crystal & case & theory & remark & result \\
\hline
pristine Ru(0001) & dichlorobis(cyclopentadienyl)hafnium adsorbed on a full inhibitor layer of aniline (bound by aniline → C6H6N* + ½ H2; 1.9 per nm²), less one molecule per cell,, supercell area of 1.57 nm² & transition-state theory on optB88-vdW//r2SCAN+rVV10 & not checked against measurements; with estimated vibrations & Arrhenius E$_{des}$ for intact molecular desorption at 250 °C 1.44 eV; log10(k$_{des}$/s⁻¹) for molecular desorption at 150 °C 2.0; log10(k$_{des}$/s⁻¹) for molecular desorption at 250 °C 5.3; log10(k$_{des}$/s⁻¹) for molecular desorption at 350 °C 7.5 \\
non-crystalline SiO$_{2}$ with 4.1 surface OH groups per square nanometer & tetrakis(dimethylamido)molybdenum adsorbed on a full inhibitor layer of (dimethylamino)trimethylsilane (bound by SiMe3(NMe2) + H* → SiC3H9* + C2H7N; 2.8 per nm²), less one molecule per cell,, supercell area of 1.45 nm² & transition-state theory on r2SCAN+rVV10 & not checked against measurements; one patch of a glass that a learned potential made; the slab has a lower form; with estimated vibrations & Arrhenius E$_{des}$ for intact molecular desorption at 250 °C 0.59 eV; log10 of the desorption prefactor of the molecularly adsorbed species in s⁻¹ at 250 °C 18.6; log10(k$_{des}$/s⁻¹) for molecular desorption at 150 °C 11.6; log10(k$_{des}$/s⁻¹) for molecular desorption at 250 °C 13.0 \\
W native oxide, modeled as a-WO$_{3}$ with 4.1 OH/nm² & MoO2Cl2 adsorbed on a full inhibitor layer of acetic acid (bound by AcOH + OH* → C2H3O2* + H2O; 3.4 per nm²), less one molecule per cell,, supercell area of 1.46 nm² & transition-state theory on optB88-vdW//r2SCAN+rVV10 & not checked against measurements; one patch of a glass that a learned potential made; with estimated vibrations & Arrhenius E$_{des}$ for intact molecular desorption at 400 °C 0.80 eV; log10(k$_{des}$/s⁻¹) for molecular desorption at 250 °C 9.7; log10(k$_{des}$/s⁻¹) for molecular desorption at 400 °C 11.5; log10(k$_{des}$/s⁻¹) for molecular desorption at 550 °C 12.5 \\
Cu2O(100) with 5.6 bridging OH per nm² (a model of copper's native oxide) & MoCl5 adsorbed on a full inhibitor layer of aniline (bound by aniline + OH* → C6H6N* + H2O; 4.2 per nm²), 1.43 nm² cell & transition-state theory on optB88-vdW//r2SCAN+rVV10 & not checked against measurements; the adsorbed precursor is ionized, so this holds only at about one per cell; with estimated vibrations & Arrhenius E$_{des}$ for intact molecular desorption at 400 °C 0.84 eV; log10(k$_{des}$/s⁻¹) for molecular desorption at 250 °C 8.4; log10(k$_{des}$/s⁻¹) for molecular desorption at 400 °C 10.2; log10(k$_{des}$/s⁻¹) for molecular desorption at 550 °C 11.4 \\
a-Si$_{3}$N$_{4}$ with an areal density of 4.3 per nm² for NH$_{2}$ and 4.3 per nm² for NH & isopropoxodimethylaluminium adsorbed, supercell area of 1.16 nm² & transition-state theory on optB88-vdW//r2SCAN+rVV10 & not checked against measurements; one patch of a glass that a learned potential made; the slab has a lower form & Arrhenius E$_{des}$ for intact molecular desorption at 250 °C 1.88 eV; log10(k$_{des}$/s⁻¹) for molecular desorption at 150 °C -2.1; log10(k$_{des}$/s⁻¹) for molecular desorption at 250 °C 2.2; log10(k$_{des}$/s⁻¹) for molecular desorption at 350 °C 5.1; log10(k$_{des}$/s⁻¹) for molecular desorption at 450 °C 7.2 \\
non-crystalline Ta$_{2}$O$_{5}$ with 4.7 surface OH groups per square nanometer & tetrakis(dimethylamido)hafnium adsorbed, supercell area of 1.27 nm² & transition-state theory on ωB97M-V//r2SCAN+rVV10 & not checked against measurements; one patch of a glass that a learned potential made; the slab has a lower form & Arrhenius E$_{des}$ for intact molecular desorption at 250 °C 2.15 eV; log10(k$_{des}$/s⁻¹) for molecular desorption at 150 °C -2.8; log10(k$_{des}$/s⁻¹) for molecular desorption at 250 °C 2.1; log10(k$_{des}$/s⁻¹) for molecular desorption at 350 °C 5.4; log10(k$_{des}$/s⁻¹) for molecular desorption at 450 °C 7.8 \\
non-crystalline HfO$_{2}$ with 6.7 surface OH groups per square nanometer & (cyclopentadienyl)tris(dimethylamido)hafnium adsorbed on a full inhibitor layer of isopropanol (bound by iPrOH + OH* → C3H7O* + H2O; 5.0 per nm²), supercell area of 1.19 nm² & transition-state theory on optB88-vdW//r2SCAN+rVV10 & not checked against measurements; one patch of a glass that a learned potential made; with estimated vibrations & Arrhenius E$_{des}$ for intact molecular desorption at 250 °C 0.92 eV; log10(k$_{des}$/s⁻¹) for molecular desorption at 150 °C 8.1; log10(k$_{des}$/s⁻¹) for molecular desorption at 250 °C 10.2; log10(k$_{des}$/s⁻¹) for molecular desorption at 350 °C 11.6 \\
bare Cu(111) & bis(ethylcyclopentadienyl)ruthenium adsorbed on a full inhibitor layer of 2,2,6,6-tetramethyl-3,5-heptanedione (enol) (bound by Hthd → C11H19O2* + ½ H2; 1.3 per nm²), less one molecule per cell,, 1.48 nm² cell & transition-state theory on optB88-vdW//r2SCAN+rVV10 & not checked against measurements; the inhibitors move aside, over an unknown barrier; with estimated vibrations & Arrhenius E$_{des}$ for intact molecular desorption at 250 °C 1.21 eV; log10(k$_{des}$/s⁻¹) for molecular desorption at 150 °C 3.8; log10(k$_{des}$/s⁻¹) for molecular desorption at 250 °C 6.6; log10(k$_{des}$/s⁻¹) for molecular desorption at 350 °C 8.5 \\